First-principles data

| Crystal | Space group | Functional | Theoretical energy gap [eV] |
|---|---|---|---|
| ordered Sn<sub>0.25</sub>Si<sub>0.75</sub> | P-4m2, No. 115 | HSE06@PBE | 0.7 |